Simulation summary

Sb(0001)/Li-terminated LiAlO2(101) (γ-LiAlO2 type) interface / r²SCAN+rVV10 / interfacial distance 2.45 Å
Cu(111)/LaAlO3(10−10) (rhombohedral perovskite type) interface / r²SCAN+rVV10 / interfacial distance 1.69 Å